Simulation summary

Ag₂MnSnCl₆ (space group R3̄); r²SCAN+U+rVV10; volume 24.9 Å³ per atom
LiSc2MgHg4 (space group R-3m); DFT (r2SCAN); interband ε2 (3 eV) 17; interband ε2 (5 eV) 4.2
ZrNiBC (space group P4/nmm); DFT (r2SCAN); elastic constant (C11) 368 GPa; elastic constant (C12) 174 GPa; elastic constant (C13) 137 GPa; elastic constant (C33) 412 GPa; elastic constant (C44) 103 GPa; elastic constant (C66) 185 GPa
NdCrTeO₆ (space group P3̄1c); r²SCAN+U; electrons per atom (filled shells, Te 5p) 1.2; band centre from the valence band top (filled shells, Te 5p) -6.06 eV; electrons per atom (filled shells, O 2p) 5.0; band centre from the valence band top (filled shells, O 2p) -3.17 eV
C₁₇H₁₀F₄N₂ (space group P1̄); r²SCAN+rVV10; electron mass (at 20° from [011]) 6.5 m_e; electron mass (at 4° from [1−11]) 8.0 m_e; electron mass (at 25° from [10−1]) 30 m_e
InV₃O₈ (space group P1); r²SCAN+U; magnetic moment 0.17 μB per atom
AgZn₂GaAl (space group P2₁/m); DFT (r2SCAN); unscreened plasma energy of free electrons 6.47 eV; least unscreened plasma energy over polarisations 5.93 eV; lowest plasmon 12.71 eV; plasmonic quality −ε1/ε2 at 633 nm 0.55; sunlight absorbed by an opaque piece 25 %; daylight through a 10 nm film 13 %
iron(III) metaphosphate (space group P1̄); r²SCAN+U; hole mass (at 7° from b) 11 m_e; hole mass (at 7° from [101]) 21 m_e
lanthanum dicarbide (space group C2/c); DFT (r2SCAN); unscreened plasma energy of free electrons 4.55 eV; least unscreened plasma energy over polarisations 3.52 eV; lowest plasmon 2.68 eV; width of clear window above plasmon 0.21 eV; plasmonic quality −ε1/ε2 at 633 nm 2.0; sunlight absorbed by an opaque piece 36 %
PbMn₂O₆ (space group P3̄1m); r²SCAN+U; nearest neighbours (Mn–O) 1.88 Å; nearest neighbours (Pb–O) 2.19 Å
YAcNpO₆ (space group P3̄1c); r²SCAN+U; sizes of spin moments (with spin-orbit coupling, Np) 0.97 μB; net spin moment (with spin-orbit coupling) 0.94 μB per formula unit
C12H6N4O2S (space group P-1); hybrid DFT (HSE06); calculated least direct gap 2.37 eV; calculated band gap with spin-orbit coupling 2.34 eV
Sr2ZnO3 (space group Pnma); hybrid DFT (HSE06); calculated band gap 4.30 eV
TiMnRhIr (space group F4̄3m); DFT (r2SCAN); permittivity at 633 nm (ε1) 8.1; permittivity at 633 nm (ε2) 22
Ta₃RuN (space group Cmcm); DFT (r2SCAN); mean Bader basin volume (Ta) 14.1 Å³; mean Bader basin volume (Ru) 20.1 Å³; mean Bader basin volume (N) 9.9 Å³
AgSb₅O₁₃ (space group Cmcm); DFT (r2SCAN); hole mass (along c) 6.8 m_e; hole mass (along a) 20 m_e; hole mass (along b) 26 m_e